According to DFT (PBEsol), Sr2In2Al (C2/m, no. 12) has a mean density of states in a window of roughly ±0.2 eV centred on E_F of 0.501 states/eV per atom, a G_H of 24.08 GPa, a VRH-averaged elastic modulus E of 59.55 GPa, a Poisson's ratio from the Hill-averaged bulk and shear moduli of 0.237, a v_L (polycrystal) of 3.806 km s⁻¹ and a shear sound speed (polycrystalline) of 2.236 km s⁻¹.
According to HISS, the (001) surface of ScTi3 (Pmmn) (20.9 Å film) has a mean density of states in a window of roughly ±0.2 eV centred on E_F of 0.670 states/eV per atom.
According to hybrid DFT (HSE06), a (10-10)-oriented film of Mg3Y3Ir2Au (roughly 13 angstroms thick, using the ordered phase's crystallographic axes, outermost yttrium atoms replaced by scandium) has a mean density of states in a window of roughly ±0.2 eV centred on E_F of 0.510 states/eV per atom.
At the MS1 level, the (001) surface of Pd8GaGe2 (Immm, no. 71) (thickness t = 17.4 Å) shows a mean density of states in a window of roughly ±0.2 eV centred on E_F of 0.389 states/eV per atom.
At the DFT (LDA) level, the (101) surface of CaLa2O2 (I4/mmm, no. 139) (thickness t = 12.0 Å) shows a mean density of states in a window of roughly ±0.2 eV centred on E_F of 1.001 states/eV per atom.
At the r2SCAN+SOC level, the (010) surface of Nb5Te (Cmmm, no. 65) (thickness t = 13.7 Å) shows a mean density of states in a window of roughly ±0.2 eV centred on E_F of 0.873 states/eV per atom.
At the DFT (r2SCAN) level, Pd2Zn3Al2 (C2/m, no. 12) shows a mean density of states in a window of roughly ±0.2 eV centred on E_F of 0.180 states/eV per atom.
According to DFT (r2SCAN), the (11-20) surface of RuTlTeO6 (P312, no. 149) (thickness t = 7.9 Å) has a mean density of states in a window of roughly ±0.2 eV centred on E_F of 0.144 states/eV per atom, a spin polarisation near the Fermi level of -87.77 % and a largest on-site spin moment of 1.733 μB.
At the DFT (PBEsol) level, the (001) surface of Ta10Nb (C2/m, no. 12) (thickness t = 7.1 Å) shows a mean density of states in a window of roughly ±0.2 eV centred on E_F of 1.006 states/eV per atom.
At the DFT (PBEsol) level, the (110) surface of Ti4FeZn (P4/mmm, no. 123) (thickness t = 6.2 Å) shows a mean density of states in a window of roughly ±0.2 eV centred on E_F of 1.198 states/eV per atom, a spin polarisation near the Fermi level of 25.05 % and a largest on-site spin moment of 0.644 μB.
According to OFR2, InAlS2 (I4/mcm, no. 140) has a mean density of states in a window of roughly ±0.2 eV centred on E_F of 0.053 states/eV per atom.
According to r2SCAN+SOC, the (010) surface of NbW3Mo2 (Imma, no. 74) (thickness t = 9.5 Å) has a mean density of states in a window of roughly ±0.2 eV centred on E_F of 0.783 states/eV per atom.
According to DFT (r2SCAN), the (11-20) surface of TaNbC (P3m1) (4.7 Å film) has a mean density of states in a window of roughly ±0.2 eV centred on E_F of 0.789 states/eV per atom.
At the vdW-DF2 level, the (10-10) surface of La3Rh2PtSn3 (P-62m, no. 189) (thickness t = 12.9 Å) shows a mean density of states in a window of roughly ±0.2 eV centred on E_F of 0.640 states/eV per atom.
According to vdW-DF-cx, the (11-20) surface of Zr2SbP (P63/mmc) (9.5 Å film) has a mean density of states in a window of roughly ±0.2 eV centred on E_F of 0.452 states/eV per atom.
According to hybrid DFT (HSE06), the (110) surface of Ag8Zn2Ga (C2/m) (7.8 Å film) has a mean density of states in a window of roughly ±0.2 eV centred on E_F of 0.242 states/eV per atom.
According to DFT (PBEsol), a (001)-oriented film of TaRh2 (thickness ~12 Å, Ir replacing the outermost Rh atoms) has a mean density of states in a window of roughly ±0.2 eV centred on E_F of 0.521 states/eV per atom.
According to DFT (PBEsol), the (010) surface of InPd4Sb3 (Imm2, no. 44) (thickness t = 11.2 Å) has a mean density of states in a window of roughly ±0.2 eV centred on E_F of 0.658 states/eV per atom.
According to optPBE-vdW, the (10-10) surface of SnTe2 (P-3m1) (11.1 Å film) has a mean density of states in a window of roughly ±0.2 eV centred on E_F of 0.727 states/eV per atom.
At the hybrid DFT (HSE06) level, the (11-20) surface of Fe3Ga2 (R-3m, no. 166) (thickness t = 6.1 Å) (remark: doubtful: the cells may be in different spin or electronic states, so their differences needn't come from the stated change) shows a mean density of states in a window of roughly ±0.2 eV centred on E_F of 0.248 states/eV per atom, a spin polarisation near the Fermi level of 13.79 % and a largest on-site spin moment of 3.087 μB.
According to WC, VNiGa (P6_3/mmc, no. 194) has a mean density of states in a window of roughly ±0.2 eV centred on E_F of 1.042 states/eV per atom.
At the r2SCAN+SOC level, the (10-10) surface of hexagonal Ti3Sn (thickness t = 5.1 Å) shows a mean density of states in a window of roughly ±0.2 eV centred on E_F of 1.749 states/eV per atom.
According to DFT (PBEsol), the (010) surface of FeCo2B (Pnma) (13.0 Å film) has a mean density of states in a window of roughly ±0.2 eV centred on E_F of 1.015 states/eV per atom, a spin polarisation near the Fermi level of -52.15 % and a largest on-site spin moment of 2.292 μB.
According to r2SCAN+SOC, the (101) surface of Hf8Sn (I4/mmm) (7.8 Å film) has a mean density of states in a window of roughly ±0.2 eV centred on E_F of 1.254 states/eV per atom.